According to r²SCAN, Ta-site Ag in Ta2N [P-31m, no. 162] (chemical-potential range limited by precipitation of the pure elements or by vacancies forming spontaneously, without other compounds as competing phases) (remark: not checked against measurements) has a dissolution energy of Ag from bulk Ag (Ta-rich) of 3.38 eV and a dissolution energy of Ag from bulk Ag (N-rich) of 1.84 eV.